First-principles data

Task: estimate the DFT (PBE) result for a Sn atom occupying a Si lattice site (Sn_Si) (site 4 of 4) in monoclinic Hf2TiMoSi4 in Pm, monoclinic (substituted fraction x = 1/16).
Answer: lattice constant a 5.119 Å, lattice constant b 3.794 Å, lattice constant c 6.697 Å, mean distance from the doped site to its 9 nearest neighbours 2.771 Å and change in volume per atom 2.374 %

Q: What does vdW-DF-cx give for tetragonal InGaBi2 in P-4m2, tetragonal (remark: doubtful: it includes the strain energy of another functional's geometry)?
A: The formation energy is 0.02 eV per atom.

Task: estimate the vdW-DF-cx result for a neutral In vacancy in In2AlP3 in P-3m1 (24-atom cell).
Answer: density of states within about 0.4 eV of the Fermi level 0.521 states/eV per atom

Task: estimate the PBE+D3(BJ) result for a sheet of monoclinic HfSn2S6 in C2/m, monoclinic (1-layer-thick film).
Answer: cleavage energy 0.33 J/m²

Task: estimate the WC result for a Ta atom occupying a vanadium lattice site (Ta_V) in cubic VFeCoGe in F-43m, cubic (substituted fraction x = 1/8) (remark: doubtful: the average over energy may be far from the value at the Fermi level itself, and can even change the other way).
Answer: spin polarisation near the Fermi level 54.80 %

Q: What does r2SCAN+D3(BJ) give for a Sn atom occupying a Ga lattice site (Sn_Ga) (site 2 of 4) in trigonal InGaSe2 in P3m1, trigonal (doped with 8.33% tin)?
A: The lattice constant a is 3.907 Å, the lattice constant c is 33.09 Å, the mean distance from the doped site to its 4 nearest neighbours is 2.731 Å and the change in volume per atom is 1.312 %.

Task: estimate the DFT (PBEsol) result for the (010) facet of orthorhombic Fe2Co in Fmmm, orthorhombic (9.9 Å thick).
Answer: density of states within about 0.2 eV of the Fermi level 0.846 states/eV per atom, spin polarisation near the Fermi level -43.26 % and largest spin moment on one atom 2.695 μB

Task: estimate the optB88-vdW result for the (010) facet of monoclinic ScAl3N4 in Cm, monoclinic (6.4 Å thick) (remark: doubtful: it includes the strain energy of another functional's geometry).
Answer: surface energy 2.13 J/m²

Q: What does DFT (PBEsol) give for the (0001) facet of rhombohedral GaAs in R-3m, rhombohedral (6.7 Å thick)?
A: The electron affinity is 3.91 eV.
As measured, GaAs (cubic, F-43m) has an electron affinity of 4.07 eV.

Q: What does DFT (PBEsol) give for the (100) facet of orthorhombic Al2PAs in Pmn21, orthorhombic (5.9 Å thick)?
A: The calculated band gap is 0.27 eV.

Q: What does DFT (PBE) give for a sheet of rhombohedral FeCl2 in R-3m, rhombohedral (2 layers thick)?
A: The density of states within about 0.2 eV of the Fermi level is 0.745 states/eV per atom, the spin polarisation near the Fermi level is -100 % and the largest spin moment on one atom is 3.434 μB.

Task: estimate the revTPSS result for a neutral B interstitial defect (B_i) in orthorhombic FeAl6 in Cmcm, orthorhombic (28-site supercell).
Answer: density of states within about 0.4 eV of the Fermi level 0.370 states/eV per atom